Computed values

r²SCAN run on dipalladium silicide [P-62m], Fe2P-type structure, in tension along [10-10], other stresses relaxed (remark: this method missed its lab check; in r2SCAN an instability sets in before the peak) finished: ideal tensile strength (first maximum of the true stress) = 15.2 GPa, σ_ideal/E = 0.150
GGA-PBEsol run on interstitial C at the Σ5 (210)[001] symmetric tilt grain boundary in fcc Cu, one C atom per 0.14 nm² of boundary, pulled along its normal at 0 K with the lateral lattice held, 30-site bicrystal 3.6 Å across at its narrowest with boundaries 12 Å apart (remark: not checked against measurements; usually a few % past an instability) finished: theoretical strength σth (maximum normal stress in tension) = 23.0 GPa
RPBE run on Zr substituting for Ni at the Σ5 (210)[001] symmetric tilt grain boundary in CsCl-type NiAl, one Zr atom per 0.37 nm² of boundary, pulled along its normal at 0 K with the lateral lattice held, 88-site bicrystal 5.7 Å across at its narrowest with boundaries 14 Å apart (remark: not checked against measurements; a rearranged structure's, as it gave way in part first, so it may depend much on the loading steps; usually a few % past an instability) finished: theoretical strength σth (maximum normal stress in tension) = 12.2 GPa
r²SCAN run on titanium(III) nitride [Fm-3m], ordered substitutional alloy with Mn occupying 1/8 of the Ti sites, neutral Ti7MnN8 cell of symmetry Fm-3m, in tension along [100], other stresses relaxed (remark: not checked against measurements; earlier instabilities weren't tested; the pure host has one before its peak) finished: ideal tensile strength (first maximum of the true stress) = 30.6 GPa, critical engineering strain εc at peak tensile stress = 15 %, relative change in theoretical tensile strength σth vs. the pure host = -10.0 %
GGA-PBEsol run on gallium(III) antimonide [F-43m], in tension along [110], other stresses relaxed (remark: the same calculation in r2SCAN missed its lab check) finished: ideal tensile strength (first maximum of the true stress) = 7.88 GPa
r²SCAN run on indium monophosphide [P6_3mc], wurtzite structure, in tension along [10-10], other stresses relaxed (remark: this method missed its lab check) finished: ideal tensile strength (first maximum of the true stress) = 12.3 GPa, σ_ideal/E = 0.132
RPBE run on wolfram [Im-3m], ordered substitutional alloy with Ca occupying 1/16 of the W sites, neutral W15Ca cell of symmetry Pm-3m, in tension along [100], other stresses relaxed (remark: not checked against measurements; earlier instabilities weren't tested) finished: ideal tensile strength (first maximum of the true stress) = 23.7 GPa, critical engineering strain εc at peak tensile stress = 13.9 %, relative change in theoretical tensile strength σth vs. the pure host = -13.5 %
r²SCAN run on titanium monoaluminide [P4/mmm], L10 structure, in tension along [101], other stresses relaxed (remark: this method missed its lab check; run without spin, though a magnetic state lies lower at the highest stress) finished: ideal tensile strength (first maximum of the true stress) = 14.3 GPa, σ_ideal/E = 0.066